Q: What does DFT (PBEsol) give for the (11-20) surface of GaBP2 in P3m1 (7.0 Å film)?
A: The mean nearest-neighbour distance is 2.028 Å, the slab thickness between the outermost nuclei is 6.035 Å and the separation of the closest pair of atoms is 1.899 Å.

Q: What does DFT (PBE) give for the (010) surface of Ti2N2O in Cmc21 (6.1 Å film)?
A: The mean nearest-neighbour distance is 1.809 Å, the slab thickness between the outermost nuclei is 5.858 Å and the separation of the closest pair of atoms is 1.762 Å.

Task: estimate the DFT (PBE) result for the (001) surface of α-cristobalite-like CO2 in P41212 (4.2 Å film).
Answer: mean nearest-neighbour distance 1.297 Å, slab thickness between the outermost nuclei 4.484 Å and separation of the closest pair of atoms 1.184 Å

Task: estimate the PBE+D3(BJ) result for a sheet of NbSbSe₄ in P2/m, No. 10 (3 ML).
Answer: mean nearest-neighbour distance 2.608 Å, thickness between the outermost atoms 14.91 Å and mean layer spacing 5.847 Å

Task: estimate the DFT-LDA result for ordered Sn₀.₅Si₀.₅O₂ (010) in Cmmm, No. 65 (d_slab = 12.8 Å).
Answer: mean nearest-neighbour distance 1.837 Å, slab thickness between the outermost nuclei 12.03 Å and separation of the closest pair of atoms 1.737 Å

Q: What does DFT (PBE) give for the (10-10) surface of TaN in P-62m (7.6 Å film)?
A: The mean nearest-neighbour distance is 2.092 Å, the slab thickness between the outermost nuclei is 5.627 Å and the separation of the closest pair of atoms is 2.056 Å.

Task: estimate the DFT (PBEsol) result for the (11-20) surface of In4GaSb5 in R3m (6.8 Å film).
Answer: mean nearest-neighbour distance 2.770 Å, slab thickness between the outermost nuclei 5.191 Å and separation of the closest pair of atoms 2.628 Å

Task: estimate the DFT (PBEsol) result for the (100) surface of Sr2ScVO6 in I4/m (5.5 Å film).
Answer: mean nearest-neighbour distance 1.931 Å, slab thickness between the outermost nuclei 4.906 Å and separation of the closest pair of atoms 1.693 Å

Q: What does DFT (PBEsol) give for β-GaN (110) (d_slab = 4.9 Å)?
A: The mean nearest-neighbour distance is 1.874 Å, the slab thickness between the outermost nuclei is 3.275 Å and the separation of the closest pair of atoms is 1.845 Å.

Task: estimate the DFT (PBEsol) result for ordered NiGe₀.₅Si₀.₅ (100) in P2₁, No. 4 (d_slab = 9.2 Å).
Answer: mean nearest-neighbour distance 2.331 Å, slab thickness between the outermost nuclei 8.063 Å and separation of the closest pair of atoms 2.245 Å

Q: What does DFT (PBEsol) give for the (110) surface of ScZrCu2 in P4/mmm (6.8 Å film)?
A: The mean nearest-neighbour distance is 2.686 Å, the slab thickness between the outermost nuclei is 4.754 Å and the separation of the closest pair of atoms is 2.635 Å.

Q: What does r2SCAN meta-GGA give for CuInSSe (010) in Cc, No. 9 (d_slab = 8.0 Å)?
A: The mean nearest-neighbour distance is 2.340 Å, the slab thickness between the outermost nuclei is 6.372 Å and the separation of the closest pair of atoms is 2.201 Å.

Q: What does PBE+D3(BJ) give for a sheet of PtTe in R-3m, No. 166 (3 ML)?
A: The mean nearest-neighbour distance is 2.605 Å, the thickness between the outermost atoms is 17.12 Å and the mean layer spacing is 6.570 Å.

Task: estimate the DFT (PBEsol) result for Fe (001) in Fm-3m, No. 225 (d_slab = 6.8 Å) (remark: doubtful).
Answer: mean nearest-neighbour distance 2.309 Å, slab thickness between the outermost nuclei 4.920 Å and separation of the closest pair of atoms 2.309 Å

Q: What does DFT-LDA give for the (100) surface of K2NiAs2 in Cmcm (6.4 Å film)?
A: The mean nearest-neighbour distance is 2.596 Å, the slab thickness between the outermost nuclei is 4.463 Å and the separation of the closest pair of atoms is 2.288 Å.

Task: estimate the DFT (PBEsol) result for O₂Ti (001) in Pnma, No. 62 (d_slab = 4.5 Å).
Answer: mean nearest-neighbour distance 1.851 Å, slab thickness between the outermost nuclei 3.239 Å and separation of the closest pair of atoms 1.803 Å

Task: estimate the r²SCAN+D3(BJ) result for a sheet of tetradymite Bi₂STe₂ (1-layer slab).
Answer: mean nearest-neighbour distance 3.016 Å, thickness between the outermost atoms 7.046 Å and lattice parameter along the a axis 4.244 Å

Task: estimate the DFT (PBEsol) result for a (0001) film of Al (around 7 angstroms thick, outermost aluminum swapped out for silver).
Answer: mean nearest-neighbour distance 2.801 Å, thickness between the outermost atoms 4.554 Å and distance from a substituted site to the nearest host atom in the film 2.801 Å

Q: What does rVV10 give for a sheet of PbSe₂SnTe in R3m, No. 160 (2 ML)?
A: The mean nearest-neighbour distance is 2.921 Å, the thickness between the outermost atoms is 17.12 Å and the mean layer spacing is 9.868 Å.

Task: estimate the DFT (PBE) result for tetragonal BaO₄W (001) (d_slab = 6.5 Å).
Answer: mean nearest-neighbour distance 1.955 Å, slab thickness between the outermost nuclei 5.008 Å and separation of the closest pair of atoms 1.783 Å

Task: estimate the DFT (PBEsol) result for the (11-20) surface of InScO3 in R3c (8.1 Å film).
Answer: mean nearest-neighbour distance 2.040 Å, slab thickness between the outermost nuclei 7.302 Å and separation of the closest pair of atoms 1.907 Å

Task: estimate the r2SCAN meta-GGA result for NbNiO₄ (001) in P2/c, No. 13 (d_slab = 5.0 Å).
Answer: mean nearest-neighbour distance 1.853 Å, slab thickness between the outermost nuclei 4.148 Å and separation of the closest pair of atoms 1.829 Å

Task: estimate the DFT (PBE) result for B31 MnP (001) (d_slab = 5.8 Å).
Answer: mean nearest-neighbour distance 2.283 Å, slab thickness between the outermost nuclei 5.171 Å and separation of the closest pair of atoms 2.249 Å

Task: estimate the DFT (PBEsol) result for AsBiInSb (11-20) in R3m, No. 160 (d_slab = 8.2 Å).
Answer: mean nearest-neighbour distance 2.770 Å, slab thickness between the outermost nuclei 7.412 Å and separation of the closest pair of atoms 2.673 Å

Task: estimate the DFT (PBEsol) result for a (100) film of CrO₂ (around 9 angstroms thick, outermost oxygen swapped out for sulfur).
Answer: mean nearest-neighbour distance 1.890 Å, thickness between the outermost atoms 9.612 Å and distance from a substituted site to the nearest host atom in the film 2.239 Å

Task: estimate the DFT (PBEsol) result for ordered In₀.₄Al₀.₆Sb (11-20) in R3m, No. 160 (d_slab = 4.5 Å).
Answer: mean nearest-neighbour distance 2.658 Å, slab thickness between the outermost nuclei 3.056 Å and separation of the closest pair of atoms 2.617 Å

Task: estimate the DFT (PBEsol) result for Au₂Ti (001) in I4/mmm, No. 139 (d_slab = 4.2 Å).
Answer: mean nearest-neighbour distance 2.794 Å, slab thickness between the outermost nuclei 2.815 Å and separation of the closest pair of atoms 2.794 Å

Task: estimate the DFT (PBE) result for orthorhombic perovskite O₃SnSr (100) in Pnma, No. 62 (d_slab = 5.8 Å).
Answer: mean nearest-neighbour distance 2.111 Å, slab thickness between the outermost nuclei 4.938 Å and separation of the closest pair of atoms 1.967 Å

Task: estimate the rev-vdW-DF2 result for a sheet of Pt2SSe3 in Pm (1 layer).
Answer: mean nearest-neighbour distance 2.465 Å, thickness between the outermost atoms 2.737 Å, lattice parameter along the a axis 3.668 Å and unit cell dimension b 6.355 Å

Q: What does PBE+D3(BJ) give for a sheet of TaSnSe4 in P2/m (2 layers)?
A: The mean nearest-neighbour distance is 2.611 Å, the thickness between the outermost atoms is 9.121 Å and the mean layer spacing is 5.953 Å.

Task: estimate the DFT-LDA result for MoSi₄Ti (110) in F222, No. 22 (d_slab = 6.0 Å).
Answer: mean nearest-neighbour distance 2.429 Å, slab thickness between the outermost nuclei 5.439 Å and separation of the closest pair of atoms 2.355 Å

Task: estimate the DFT (PBE) result for STi (11-20) in P-6m2, No. 187 (d_slab = 8.2 Å).
Answer: mean nearest-neighbour distance 2.429 Å, slab thickness between the outermost nuclei 6.902 Å and separation of the closest pair of atoms 2.399 Å